Calculated properties

DFT (PBEsol) gives O1 P1 Zr3 [R-3] (R-3 order with 62% unlike pairs) a calculated energy gap of 0.00 eV.
HSE06+D3(BJ) gives AgInS [Ima2] (on the lattice of AgAuS) a calculated energy gap of 0.00 eV.
HSE06 hybrid DFT predicts that Au1 Ca1 O2 [Cmmm] (on the lattice of SrAuO2) (remark: doubtful) has a calculated energy gap of 0.48 eV.
DFT (PBEsol) predicts that Cr2TiVN4 [Cm] (on the lattice of Cr2TiNbN4) has a calculated energy gap of 0.00 eV.
DFT (PBEsol) predicts that Bi1 Hg1 Na1 Sr1 [F-43m] (-4.5% biaxial strain in the (001) plane, other dimensions held) has a calculated energy gap of 0.22 eV.
DFT-LDA predicts that Hg1 Te1 [P6_3/mmc] has a calculated energy gap of 0.00 eV. Measurements on Hg1 Te1 (F-43m) find a band gap of 0.0 eV (300 K).
GAM gives Al2 Co1 Cu3 Hf2 [P3m1] (+1.6% uniaxial strain along [11-20]) a calculated energy gap of 0.00 eV.
sX-LDA gives Ba2 Bi1 Lu1 O6 [C2/m] a calculated energy gap of 3.41 eV.
DFT (PBEsol) predicts that Ta7Co6 [R-3m] (at 1.5 GPa) has a calculated energy gap of 0.00 eV.
HSE06 hybrid DFT predicts that Hf2 S2 Se4 Ti1 [P3m1] (at 0.5 GPa) has a calculated energy gap of 0.64 eV.
BLYP gives Al2 Ga1 N6 Sc3 [Cm] (-0.8% uniaxial strain along [001]) a calculated energy gap of 2.37 eV.
HSE06 hybrid DFT gives La1 S6 Sc1 Y2 [C2/m] a calculated energy gap of 1.56 eV.
HSEsol gives CsRbMgCrH6 [P3m1] (spins ferromagnetic) a calculated energy gap of 1.93 eV.
HSE06 hybrid DFT predicts that Al1 C1 Zr3 [Pm-3m] has a calculated energy gap of 0.00 eV.
optPBE-vdW predicts that LuNi2 Laves phase [Fd-3m] has a calculated energy gap of 0.00 eV.
HSE06 hybrid DFT gives As2 Ga2 In5 Sb5 [R3m] (at 1 GPa) a calculated energy gap of 0.00 eV.